DFT results

r²SCAN predicts that Al$_3$CoRu$_2$ (Cmmm) has a lattice constant a of 4.138 Å, a lattice constant b of 12.41 Å, a lattice constant c of 2.964 Å, a density of 7.461 g/cm³ and a mean distance to the nearest neighbour of 2.517 Å. PBEsol predicts that ZnSrGe$_2$O$_6$ (R$\bar{3}$) has a volume of 13.2 Å³/atom. LDA gives CdSbAs (P3m1) a volume of 23.1 Å³/atom. As measured, Cu2O (cuprite, Pn-3m) has a formation enthalpy of -168.6 kJ/mol (298 K). r²SCAN gives Cu2O (P42/mnm) an energy of formation of -0.28 eV/atom.